Computed values

formula; space group; case; method; remark; result
rhombohedral ordered Ga0.2In0.8As0.2Sb0.8; R3m; -; PBEsol; -; formation energy -0.06 eV/atom
tetragonal CoPt3; I4/mmm; -; r²SCAN; without LO-TO splitting; top zone-centre optical mode 195 cm⁻¹
trigonal KIrS2; P-3m1; -; LDA; -; static dielectric constant κ 10.7
cubic TiRhAuSn; F-43m; in the TiRhCuSn lattice; TASK; -; "mean density of states in a window of roughly ±0.2 eV centred on EF 0.594 states/eV per atom; mean Fermi velocity ⟨vF⟩ 3.917 10⁵ m/s"
monoclinic Ge2BiO3; C2/m; -; r2SCAN+rVV10; -; theoretical bandgap 0.00 eV
monoclinic C4H9N7; P21/m; -; rVV10; doubtful; electron effective mass 2.14 m_e
tetragonal TaZnAl2; P4/mmm; -; SevenNet-l3i5 (machine-learned potential); -; Debye characteristic temperature from elastic data 292.8 K
orthorhombic Pb3CdSe4; Amm2; under 2 GPa pressure; r2SCAN+rVV10; -; "cell length a 8.636 Å; b 4.100 Å; cell length c 11.83 Å; density 8.321 g/cm³; mean nearest-neighbor separation 2.794 Å; d_min(Se–first shell) 2.664 Å"
rhombohedral Sr3NiO4; R-3c; -; MACE-MPA-0 (machine-learned potential); -; bulk elastic modulus 84 GPa
tetragonal CSe2; P42/mnm; under 1 GPa pressure; PET-MAD-S 1.6+D3(BJ) (machine-learned potential); doubtful: it relaxed to a cell whose proportions differ from the given one's by over 8%; mean atomic volume 27.0 Å^3/atom
cubic Sc2RuIr; Fm-3m; -; r²SCAN; -; mean atomic volume 16.4 Å^3/atom
hexagonal CePt2Zn3; P6/mmm; -; LDA; doubtful: it includes the strain energy of another functional's geometry; formation energy -0.63 eV/atom